First-principles data

Q: What does r2SCAN on HSE06 geometries give for a nitrogen substitutional on oxygen adjacent to a nitrogen substitutional on oxygen (N(O)–N(O)) in hafnium oxide (Pca2₁) (charge +3, spin 1/2, on the O site with 3 Hf at a mean 2.10 Å and the O site with 4 Hf at a mean 2.18 Å, about C1 symmetry, nucleus: O with 3 Hf at 2.02 to 2.10 Å, 2.87 Å from the atom with the most spin) (remark: the electron may be partly the host's own)?
A: The net spin on the atom (in its Voronoi cell) is 0.016 electrons.